r2SCAN predicts that the (10$\bar{1}$0) surface of CuPd$_{6}$AuSn$_{4}$ in P$\bar{3}$m1 (3.9 Å film) has a mean distance to the nearest neighbour of 2.623 Å, a distance between the film's outermost nuclei of 2.925 Å and a shortest distance between two atoms of 2.564 Å.
r2SCAN predicts that Cu substituting for Pt (8-fold site) in LaPt4Ga6 in P-6m2 (1 in 12) has a substitution energy of 1.5 eV.
PBEsol predicts that the (1 1 0) surface of ZrRuCoGa in F$\bar{4}$3m (4.3 Å film) has a work function of 4.1 eV.
AM05 predicts that a film with its surfaces parallel to the (010) planes of Ta$_{5}$Ru (about 14 Å thick ({110} on the underlying cubic axes)) has a density of states within about 0.2 eV of the Fermi level of 0.864 states/eV per atom.
PBEsol gives the (1 1 0) surface of BaSc$_{4}$Al$_{5}$ in P4/mmm (9.8 Å film) a density of states within about 0.2 eV of the Fermi level of 0.699 states/eV per atom.
MACE-MPA-0 (machine-learned potential) predicts that CsAcTe$_{2}$ in Cmcm has a volume of 47 Å³/atom.
LDA gives the (0 0 1) surface of ScIrAl$_{2}$ in Cmcm (3.5 Å film) a density of states within about 0.2 eV of the Fermi level of 0.748 states/eV per atom.
PBEsol+D3 predicts that BaSrMgS$_{2}$I$_{2}$ in I4mm has a mean electron effective mass of 0.41 m_e.